DFT results

| crystal | space group | case | theory | remark | result |
|---|---|---|---|---|---|
| YHOS (010) | P21/m, No. 11 | 5.8 Å film | r²SCAN+D3(BJ)-ATM | - | surface energy 0.95 J/m2 |
| V2NiAu | P4/mmm | neutral Ni vacancy, 32-atom cell, from the pure elements | r2SCAN meta-GGA | - | defect formation energy 1.91 eV |
| gamma-Ge3N4 | Fd-3m, No. 227 | W_Ge (6-fold site), 1 in 24 | DFT (PBEsol) | doubtful | substitution energy 1.35 eV |
| Sc4RhNi2Zn | R-3m, No. 166 | Ag_Rh, 1 in 4 | DFT (PBEsol) | - | substitution energy 1.65 eV |
| Rh3Ga | - | (111) surface slab, about 13 Å thick, with Pt for the outermost Ga | HSE12s | - | density of states within about 0.2 eV of the Fermi level 0.561 states/eV per atom |
| La4N2O3 | C2/m, No. 12 | - | DFT (PBEsol) | - | bulk modulus 93 GPa |
| BaCaCu2Si2 | P-3m1 | neutral Ca interstitial, 24-atom cell, from the pure elements | DFT (PBEsol) | - | defect formation energy 2.29 eV |
| IrSF | P3m1, No. 156 | two-dimensional (2D) nanosheet, 4 layers | DFT-LDA | doubtful | electron affinity 4.07 eV |